First-principles data

| crystal | space group | case | theory | result |
|---|---|---|---|---|
| Mo6WTa2 | C2/m, no. 12 | - | PBEsol | lowest optical-branch frequency at the BZ center (negative for an imaginary mode) 140.4 cm^-1 |
| CaSrS2O8 | P-3m1, no. 164 | Cl_O (1-fold site), on 1 of 24 sublattice sites | HSE06 | calculated maximum gap around the Fermi energy 2.479 eV; calculated ε(lowest unoccupied) − ε(highest occupied) 2.380 eV; net μ_spin per cell 1 μB; largest local spin magnetic moment μ_spin 0.260 μB |
| Ga9Ag3Au11InLa6 | C222, no. 21 | - | HSE03 | electronic DOS in a window of about ±0.4 eV centered on the Fermi energy 0.471 states/eV per atom |
| FeMnLaSi2 | I-4m2, no. 119 | neutral Fe_Si, 25 atoms/cell | HSE06 | electronic DOS in a window of about ±0.4 eV centered on the Fermi energy 0.357 states/eV per atom; DOS spin polarization near E_F -18.60 %; net μ_spin per cell 36.06 μB; largest local spin magnetic moment μ_spin 3.967 μB |